Computed values

Task: estimate the PBE+rVV10L result for a neutral Ta interstitial in TiTaC (Imma) (24-atom cell, from the pure elements) (remark: doubtful: it includes the strain energy of another functional's geometry).
Answer: formation energy 8.9 eV